DFT results

Hartree-Fock gives Ag3WO3F3 [R3] (remark: doubtful: it relaxed to a cell whose proportions differ from the given one's by over 8%) a lowest optical phonon at the zone centre (negative if imaginary) of 37.90 cm⁻¹. HSE06 hybrid DFT gives MgCd2Se3 [Cmc21] (+1% biaxial strain in the (001) plane) a lowest optical phonon at the zone centre (negative if imaginary) of 41.43 cm⁻¹. DFT (PBEsol) predicts that Cu1 Mg1 P1 [P-62m] has a lowest optical phonon at the zone centre (negative if imaginary) of 91.08 cm⁻¹. PET-OMAD-S (machine-learned potential) predicts that Al2 Cu2 S3 Se1 [C2] (+2% uniaxial strain along [010]) has a lowest optical phonon at the zone centre (negative if imaginary) of 67.52 cm⁻¹. r2SCAN meta-GGA gives ZrSi2 [Cmcm] (+3% uniaxial strain along [100]) a lowest optical phonon at the zone centre (negative if imaginary) of 144.6 cm⁻¹. r2SCAN meta-GGA predicts that As7 Ga5 In2 [I-4m2] has a lowest optical phonon at the zone centre (negative if imaginary) of 42.31 cm⁻¹, a mean lattice thermal conductivity at 300 K of 18.22 W/(m K), a lattice thermal conductivity across the c axis at 300 K of 21.51 W/(m K) and a mean lattice thermal conductivity at 300 K with a single isotope of each element of 18.41 W/(m K). GFN1-xTB (tight binding) gives Mo1 S4 Zr1 [Pmmn] (remark: doubtful: it relaxed to a cell whose proportions differ from the given one's by over 8%) a lowest optical phonon at the zone centre (negative if imaginary) of 24.94 cm⁻¹. HSE06 hybrid DFT gives Au1 N1 Pd1 Sr2 [P4/mmm] a lowest optical phonon at the zone centre (negative if imaginary) of -151.2 cm⁻¹. PET-OMAD-S (machine-learned potential) predicts that C11b HfPd$_{2}$ has a lowest optical phonon at the zone centre (negative if imaginary) of 130.8 cm⁻¹. r2SCAN meta-GGA predicts that Al2 Ga1 In1 N4 [R-3m] (-2% uniaxial strain along [0001]) has a lowest optical phonon at the zone centre (negative if imaginary) of 126.1 cm⁻¹, a mean lattice thermal conductivity at 300 K of 12.58 W/(m K), a lattice thermal conductivity across the c axis at 300 K of 13.56 W/(m K), a lattice thermal conductivity along the c axis at 300 K of 10.61 W/(m K) and a mean lattice thermal conductivity at 300 K with a single isotope of each element of 12.62 W/(m K). HSE06 hybrid DFT predicts that L12 TaRh$_{3}$ (-3.6% uniaxial strain along [110]) has a lowest optical phonon at the zone centre (negative if imaginary) of 122.5 cm⁻¹. WC predicts that Al1 C2 Hf1 [P4/mmm] has a lowest optical phonon at the zone centre (negative if imaginary) of 164.0 cm⁻¹. PET-OMat-S (machine-learned potential) gives B1 Pt2 [P6$_{3}$/mmc] (+2.25% shear strain between [0001] and [11-20]) a lowest optical phonon at the zone centre (negative if imaginary) of 15.73 cm⁻¹. HSEsol predicts that LaCu2Sn3 [P6/mmm] (on the lattice of LaCu2Ga3) has a lowest optical phonon at the zone centre (negative if imaginary) of -80.10 cm⁻¹. PET-OMAD-S (machine-learned potential) predicts that Co1 Ir1 Mo2 Ru2 Si6 [Fmm2] (+3.6% shear strain between [010] and [001]) has a lowest optical phonon at the zone centre (negative if imaginary) of 121.8 cm⁻¹. PET-OMat-S (machine-learned potential) gives Ca1 La1 N1 O1 [R3m] a lowest optical phonon at the zone centre (negative if imaginary) of 110.4 cm⁻¹, a mean lattice thermal conductivity at 300 K of 4.122 W/(m K), a lattice thermal conductivity across the c axis at 300 K of 4.392 W/(m K), a lattice thermal conductivity along the c axis at 300 K of 3.582 W/(m K) and a mean lattice thermal conductivity at 300 K with a single isotope of each element of 4.128 W/(m K). HSE06 hybrid DFT predicts that Be1 Hg1 Te3 Zn1 [Cc] has a lowest optical phonon at the zone centre (negative if imaginary) of 34.33 cm⁻¹. SevenNet-0 (machine-learned potential) gives Bi1 Sb1 Sc2 [P6$_{3}$/mmc] (at 1.5 GPa) a lowest optical phonon at the zone centre (negative if imaginary) of 49.52 cm⁻¹. MACE-MPA-0 (machine-learned potential) predicts that B4 Ni1 [R-3m] (+2% biaxial strain in the (0001) plane) has a lowest optical phonon at the zone centre (negative if imaginary) of 195.9 cm⁻¹. PET-OMat-S (machine-learned potential) gives Hf1 Se1 [P-6m2] a lowest optical phonon at the zone centre (negative if imaginary) of 209.0 cm⁻¹. As measured, unstrained HfO2 (monoclinic, P21/c) has a thermal conductivity of 1.14 W/(m K). DFT (PBEsol) predicts that m-hafnium(IV) oxide (+3% uniaxial strain along [001]) has a lowest optical phonon at the zone centre (negative if imaginary) of 103.3 cm⁻¹, a mean lattice thermal conductivity at 300 K of 10.84 W/(m K) and a mean lattice thermal conductivity at 300 K with a single isotope of each element of 10.87 W/(m K). DFT-LDA predicts that Al1 Cu1 Se4 Sn1 [I-4] (+1% biaxial strain in the (001) plane) has a lowest optical phonon at the zone centre (negative if imaginary) of 67.18 cm⁻¹. HSE06 hybrid DFT gives Zr4AlGe [I422] a lowest optical phonon at the zone centre (negative if imaginary) of 110.5 cm⁻¹. DFT (PBEsol) gives ordered AlP$_{0.25}$As$_{0.75}$ [Amm2] a lowest optical phonon at the zone centre (negative if imaginary) of 70.96 cm⁻¹.